compound; symmetry; system; method; remark; result
VAlB; Cmcm; -; vdW-DF2; -; density of states within about 0.2 eV of the Fermi level 0.623 states/eV per atom
As1 In1 O4; I41/amd, no. 141; -; SevenNet-0 (machine-learned potential); -; "shear modulus (Hill average) 50.05 GPa; Young's modulus (Hill average) 132.7 GPa; elastic constant C11 182.2 GPa; elastic constant C12 57.42 GPa; elastic constant C13 104.0 GPa; elastic constant C33 323.9 GPa"
Cl5 Rb2 Sc1; P4/mmm, no. 123; -; PBEsol; -; "shear modulus (Hill average) 5.28 GPa; Young's modulus (Hill average) 13.96 GPa; elastic constant C11 22.99 GPa; elastic constant C12 2.10 GPa; elastic constant C13 5.26 GPa"
Cl2 Cu1 Li4 N1; Immm, no. 71; -; PBEsol; -; bulk modulus 41 GPa
Ca2 Co1 O3; P-3m1, no. 164; -; rigid-ion Morse (force field); without LO-TO splitting; top optical phonon 620 cm⁻¹
F6 Nb1 Zn1; P312, no. 149; -; rSCAN; -; density of states within about 0.2 eV of the Fermi level 1.546 states/eV per atom
W3V; Cmmm; -; SevenNet-l3i5 (machine-learned potential); -; volume 15.5 Å³ per atom
Mo1 V4 W3; Fmmm, no. 69; -; r²SCAN+SOC; -; "density of states within about 0.4 eV of the Fermi level 0.916 states/eV per atom; energy of mixing from VMo and VW in the Cmmm structure 1.214 meV/atom"
Mn3Ge; I4/mmm; +1% biaxial strain in the (100) plane, other dimensions held; r2SCAN; "not the ground state; without LO-TO splitting"; top optical phonon 290 cm⁻¹
Ni1 O6 Se1 Sr1; P312, no. 149; external pressure of 4 GPa; r2SCAN; -; volume 11.9 Å³ per atom
HfNb2Si6; C222; -; HSE06; -; volume 14.9 Å³ per atom
In2 Mg1 Se4; I-4, no. 82; -; PBEsol; -; volume 27.8 Å³ per atom
Co3Ni; Pm-3m; -; revTPSS; -; volume 10.4 Å³ per atom
Al1 B1 Ga1 In1 P4; Pm, no. 6; -2.4% [001] uniaxial strain; MACE-MPA-0 (machine-learned potential); -; volume 19.6 Å³ per atom
As1 La1 Mo1 N1; P4/nmm, no. 129; -; HSE06; -; calculated band gap 0.00 eV
F2 Hg1; P3m1, no. 156; -; rVV10; -; calculated smallest direct gap 0.556 eV